Computed values

| formula | space group | case | theory | remark | result |
|---|---|---|---|---|---|
| V6RhCu | #200 | - | DFT-PBEsol | - | D(E) averaged from about 0.4 eV below to about 0.4 eV above EF 1.062 states/eV per atom |
| WP2 | C2/m | Sb substituting for W, 1 in 12 | DFT-r2SCAN | - | D(E) averaged from about 0.4 eV below to about 0.4 eV above EF 0.325 states/eV per atom |
| Ti4Zr2Co5Rh | #139 | - | DFT-HSE06 | - | D(E) averaged from about 0.4 eV below to about 0.4 eV above EF 0.562 states/eV per atom |
| Ba5NbN4F2 | #38 | - | HISS | - | D(E) averaged from about 0.4 eV below to about 0.4 eV above EF 0.165 states/eV per atom |
| MgHf3N | #63 | - | DFT (LDA) | - | D(E) averaged from about 0.4 eV below to about 0.4 eV above EF 0.613 states/eV per atom |
| LaNiGe | #129 | - | DFT-r2SCAN | - | D(E) averaged from about 0.4 eV below to about 0.4 eV above EF 0.763 states/eV per atom |
| YbCu2 | #194 | substitutional Mn impurity at the Cu site (site 1 of 2), 1-in-24 replacement | DFT-r2SCAN | doubtful: the average over energy may be far from the value at the Fermi level itself, and can even change the other way | D(E) averaged from about 0.4 eV below to about 0.4 eV above EF 2.663 states/eV per atom; spin polarization around the Fermi energy -7.10 % |
| ZrWO4 | #141 | neutral Ne in an interstitial position, 24-atom simulation cell | DFT-HSE06 | - | D(E) averaged from about 0.4 eV below to about 0.4 eV above EF 0.285 states/eV per atom |
| ordered LaNiGe0.5Si0.5 | #187 | substitutional Co impurity at the Ni site (next to 3 Ge), 1-in-8 replacement | DFT-r2SCAN | - | D(E) averaged from about 0.4 eV below to about 0.4 eV above EF 0.893 states/eV per atom |
| CaAg6Ga4 | #187 | - | DFT-HSE06 | - | D(E) averaged from about 0.4 eV below to about 0.4 eV above EF 0.312 states/eV per atom |
| Ta4Rh3 | P6/mmm | neutral Ta-on-Rh antisite, 28-atom cell | DFT-r2SCAN | - | D(E) averaged from about 0.4 eV below to about 0.4 eV above EF 0.772 states/eV per atom |
| LaZnAl | P4/nmm | Y substituting for La, 25% Y | DFT-HSE06 | - | D(E) averaged from about 0.4 eV below to about 0.4 eV above EF 0.646 states/eV per atom |